Calculated properties

With HSE06, we obtain for interstitial Fe (Fe$_{i}$) in wurtzite GaN (charge +2, spin 2, about Cs symmetry, nucleus: Ga with 4 N at 1.89 to 2.06 Å and 1 Fe at 2.52 Å, 2.52 Å from the atom with the most spin, mean of 2 alike) (remark: the isotropic part lacks core polarization) an isotropic hf interaction constant a of ⁶⁹Ga of -9.76 MHz and a dipolar hyperfine coupling T(⁶⁹Ga) (A∥ = A$_{iso}$ + 2T) of 0.64 MHz.